DFT results

When Ir4Sc11 (Fm-3m, #225) is calculated with DFT (r2SCAN), the real permittivity ε′ at 633 nm is 9.8 and the Im(ε) at 633 nm is 17.
We ran r2SCAN+U on CuAg2P2O7 (C2/c, #15) and found that its dNN(P–O) is 1.50 angstrom, its dNN(Cu–O) is 1.93 angstrom and its dNN(Ag–O) is 2.30 angstrom.
When IrNi4V (C2/m, #12) is calculated with DFT (r2SCAN), the ħω_p is 3.82 eV, the root-mean-square Fermi velocity is 2.79 ×10⁵ m/s, the product of resistivity and mean free path is 10.1 ×10⁻¹⁶ Ω m², the ħω_p,min is 3.71 eV, the maximum Drude plasma frequency is 4.02 eV and the ρ0λ along the best axis is 9.17 ×10⁻¹⁶ Ω m².
We ran DFT (r2SCAN) on UReB4 (Pbam) and found that its net spin moment is 0.0 μ_B/atom.
We ran DFT (r2SCAN) on 193Ir Mössbauer spectroscopy of Ir2FeZr3 (Cmmm, #65) and found that its mean isomer shift δ with respect to metallic iridium is 1.71 mm/s.
We ran r2SCAN+rVV10 on ZrK2Cl4F2 (C2/m, #12) and found that its energy separation between the two highest valence bands is 0.23 eV.
When Zn5Pd2Sc4 (P2/m, #10) is calculated with DFT (r2SCAN), the mean atomic volume is 18 A^3/atom.
When C17H14ClNO (P21, #4) is calculated with r2SCAN+rVV10, the formation energy from the elements is 0.0 eV atom⁻¹.
When MgAg2CaF6 (P21/c, #14) is calculated with DFT (r2SCAN), the effective hole mass parallel to a is 9.4 mₑ and the effective mass of holes in the b direction is 28 mₑ.
We ran hybrid DFT (HSE06) on C2H4N6O (Pnn2, #34) and found that its calculated band-gap energy is 4.9 eV.
We ran DFT (r2SCAN) on Cm2(CN2)NCl (Cmmm, #65) and found that its electron density-of-states effective mass is 1.1 mₑ, its electron effective density of states (Nc) at room temperature is 2.9e+19 cm⁻³, its gap to the next-higher conduction band in the same spin channel is 0.38 eV, its effective mass of holes is 1.9 mₑ, its density of states effective mass of holes is 3.1 mₑ and its effective valence band density of states (300 K) is 1.4e+20 cm⁻³.
We ran DFT (r2SCAN) on Cu5PtPd6 (P2/m, #10) and found that its color coordinate L* is 84, its redness (a*) is 1, its CIE b* is 6 and its metric chroma C*ab is 6.
When HfNbMn4 (F-43m) is calculated with DFT (r2SCAN), the avg. Bader charge (Hf) is 1.27 e, the avg. Bader charge (Nb) is 0.46 e and the avg. Bader charge (Mn) is -0.43 e.
We ran DFT (r2SCAN) on BiHgMgLi (F-43m, #216) and found that its dNN(Li–Bi) is 3.10 angstrom, its dNN(Li–Hg) is 3.10 angstrom and its dNN(Mg–Hg) is 3.10 angstrom.
We ran hybrid DFT (HSE06) on Mo4BiCs5O16 (C2/c, #15) and found that its calculated minimum direct band gap is 4.87 eV, its calculated band gap including spin-orbit coupling is 4.37 eV and its calculated lowest direct bandgap including spin-orbit interaction is 4.38 eV.
When FeGeSi30 (P1, #1) is calculated with DFT (r2SCAN), the dNN(Fe–Si) is 2.25 angstrom, the distance between nearest silicon atoms is 2.34 angstrom and the dNN(Ge–Si) is 2.38 angstrom.
We ran DFT (r2SCAN) on Cu6MgSi2 (P4/mmm, #123) and found that its shear elastic modulus is 28.4 GPa, its elastic modulus (E) is 79.3 GPa, its Poisson's ratio ν is 0.39, its density is 6.34 g/cm3, its bulk modulus of elasticity is 123 GPa and its universal elastic anisotropy (AU) is 5.4.
When NiHoGe (Pnma, #62) is calculated with DFT (r2SCAN), the dNN(Ni–Ge) is 2.43 angstrom and the dNN(Ho–Ni) is 2.88 angstrom.
When V2TiNa2S6 (C2/m, #12) is calculated with DFT (r2SCAN), the N(EF) is 0.16 per eV per atom.
When spinel MgTi2S4 (Fd-3m) is calculated with DFT (r2SCAN), the μ_Ti is 0.80 μB.
We ran hybrid DFT (HSE06) on K3B12H12Cl (R-3m, #166) and found that its calculated minimum direct band gap is 6.54 eV and its calculated band gap including spin-orbit coupling is 6.46 eV.
We ran DFT (r2SCAN) on Sn2Cu4Sr (I4/mcm, #140) and found that its optical reflectivity R at 450 nm is 53 %, its optical reflectivity R at 550 nm is 51 %, its optical reflectivity R at 633 nm is 50 % and its optical reflectivity R at 650 nm is 49 %.
We ran r2SCAN+U on LaCrIrO6 (P-31c) and found that its net spin moment is 0.0 μ_B/atom.
When CdCa2SbP (Cmc21, #36) is calculated with r2SCAN+rVV10, the electron density-of-states effective mass is 0.62 mₑ, the electron effective density of states (Nc) at room temperature is 1.2e+19 cm⁻³, the E_CB2 − E_CB1 is 0.78 eV, the effective mass of holes is 0.26 mₑ, the density of states effective mass of holes is 0.31 mₑ and the effective valence band density of states (300 K) is 4.3e+18 cm⁻³.